First-principles data

DFT-r2SCAN run on C1 La47 Ni15 Zn1 (Cm) (remark: the magnetic order is undecided) finished: magnetic moment = 0.02 μB per atom
r²SCAN+rVV10 run on AlV(P2O7)2 (P-1) finished: magnetic moment = 0.00 μB per atom
DFT-r2SCAN run on potassium ditungstate (Cmc21) finished: magnetic moment = 0.00 μB per atom
r²SCAN+rVV10 run on KVN2 (Cmce) finished: magnetic moment = 0.00 μB per atom
r²SCAN+rVV10 run on Al2 Ba1 Te4 (Cccm) finished: magnetic moment = 0.00 μB per atom
DFT-r2SCAN run on Ba2 O9 Si2 Y2 (P21/c) finished: magnetic moment = 0.00 μB per atom
r²SCAN+rVV10 run on ordered CrSe0.25S0.75 (I4/mmm) finished: magnetic moment = 0.00 μB per atom
DFT-r2SCAN run on N2 O4 Sc5 (Cmcm) finished: magnetic moment = 0.00 μB per atom
DFT-r2SCAN run on Ga1 Ru3 Sc4 (Im-3m) finished: magnetic moment = 0.00 μB per atom
r²SCAN+rVV10 run on Ba1 Bi1 Sn2 (R-3m) finished: magnetic moment = 0.00 μB per atom
DFT-r2SCAN run on half-Heusler ScRhTe finished: magnetic moment = 0.00 μB per atom
DFT-r2SCAN run on BiInSn6Te8 (Fm-3m) finished: magnetic moment = 0.00 μB per atom
r²SCAN+D4 run on 2H-LaBr2 (P63/mmc) finished: magnetic moment = 0.00 μB per atom
r²SCAN+U run on Co7 Cs16 Li16 O32 S1 (P1) (remark: the magnetic order is undecided) finished: magnetic moment = 0.07 μB per atom
DFT-r2SCAN run on RbCu3Te2 (P-3m1) finished: magnetic moment = 0.00 μB per atom
r²SCAN+U run on O24 Sr8 Ti7 (Aea2) finished: magnetic moment = 0.00 μB per atom
DFT-PBEsol run on strontium germanate (Ia-3) finished: magnetic moment = 0.00 μB per atom
DFT-r2SCAN run on Al2 Cl1 I2 P1 (I-42d) finished: magnetic moment = 0.00 μB per atom
DFT-r2SCAN run on C1 Hf1 N2 O2 Sr2 Y2 (I4/mmm) finished: magnetic moment = 0.00 μB per atom
DFT-r2SCAN run on ordered Sn0.25Ge0.5Si0.25 (P-4m2) finished: magnetic moment = 0.00 μB per atom
DFT-r2SCAN run on ScTaGe (P-62m) finished: magnetic moment = 0.00 μB per atom
r²SCAN+rVV10 run on Bi2 O4 Si1 (Ccce) finished: magnetic moment = 0.00 μB per atom
DFT-HSE06 run on MgBe3S4 (Pmn21) finished: magnetic moment = 0.00 μB per atom
r²SCAN+U run on Mg3Mn2O6 (C2/m) finished: magnetic moment = 0.00 μB per atom